Calculated properties

At the rev-vdW-DF2 level, an ordered monolayer of the carboxylic acid C13H26O2 (R-COOH → RCOO* + ½ H2, R = dodecyl) on bare Pt(111) substrate (3.75 molecules/nm², 1 per cell) shows a no. of gauche bonds in tails of 0 per cell, a mean molecule–substrate bond count of 2 per molecule and an average adsorbate–substrate bond length d(O–Pt) of 2.12 Å.
At the rev-vdW-DF2 level, an ordered monolayer of the amine C18H39N (R-NH2 → RNH2*, R = octadecyl) on bare Al(111) substrate (4.84 molecules/nm², 1 per cell) shows a no. of gauche bonds in tails of 0 per cell, a mean molecule–substrate bond count of 1 per molecule and an adsorbate nitrogen to surface aluminum bond length of 2.16 Å.
According to rev-vdW-DF2, an ordered monolayer of the amine C12H27N (R-NH2 → RNH2*, R = dodecyl) on bare rutile TiO2(110) (3.49 molecules per nm², 2 per cell) (remark: sensitive to the slab's thickness) has a no. of gauche bonds in tails of 0 per cell, a mean molecule–substrate bond count of 1 per molecule and an average adsorbate–substrate bond length d(N–Ti) of 2.33 Å.
According to rev-vdW-DF2, an ordered monolayer of the alcohol C8H18O (R-OH → RO* + H*, R = octyl, H* on a surface anion) on bare MgO(100) surface (3.79 molecules/nm², 1 per cell) (remark: protons moved, so the layer isn't quite the equation's product) has a no. of gauche bonds in tails of 0 per cell, a mean molecule–substrate bond count of 1 per molecule and an adsorbate oxygen to surface magnesium bond length of 2.20 Å.
According to rev-vdW-DF2, an ordered monolayer of the carboxylic acid C13H26O2 (R-COOH → RCOO* + ½ H2, R = dodecyl) on bare Ru(10-10) (3.49 molecules per nm², 2 per cell) has a no. of gauche bonds in tails of 0 per cell, a mean molecule–substrate bond count of 2 per molecule and an average adsorbate–substrate bond length d(O–Ru) of 2.07 Å.
According to rev-vdW-DF2, an ordered monolayer of the sulfonic acid C18H38O3S (R-SO3H → RSO3* + H*, R = octadecyl, H* on a surface anion) on clean rutile SnO2(110) (3.11 molecules/nm², 2 per cell) (remark: sensitive to the slab's thickness) has a no. of gauche bonds in tails of 0 per cell, a mean molecule–substrate bond count of 1.5 per molecule and an average adsorbate–substrate bond length d(O–Sn) of 2.15 Å.
At the rev-vdW-DF2 level, an ordered monolayer of the amine C12H27N (R-NH2 → RNH2*, R = dodecyl) on bare α-Al2O3(1-102) (2.74 molecules per nm², 2 per cell) shows a no. of gauche bonds in tails of 1 per cell, a mean molecule–substrate bond count of 1 per molecule and an average adsorbate–substrate bond length d(N–Al) of 2.01 Å.
At the rev-vdW-DF2 level, an ordered monolayer of the carboxylic acid C12H24O2 (R-COOH → RCOO* + ½ H2, R = undecyl) on bare Au(111) (5.49 molecules per nm², 2 per cell) (remark: without the herringbone reconstruction) shows a no. of gauche bonds in tails of 0 per cell, a mean molecule–substrate bond count of 2 per molecule and an average adsorbate–substrate bond length d(O–Au) of 2.23 Å.